Simulation summary

DFT-PBEsol run on Q³ α-cristobalite SiO2(101) surface (4.9 SiOH nm⁻²), band of the antisymmetric C-H stretch of CH3 bonded to N (the 3rd highest in wavenumber of 3 such; one mode per cell) at the reacting site after the step Hf-O-H* + SiH(NMe2)3 → Hf-O-SiH(NMe2)2* + HNMe2 (earlier: HfCl4 binds at O-H and loses Cl as HCl, then H2O replaces the grafted group's Cl with OH, releasing HCl (three times)), lateral cell size 1.6 nm² (remark: not checked against measurements; the product may have lower forms) finished: infrared intensity (per cell, field normal to the surface) = 0.4 km/mol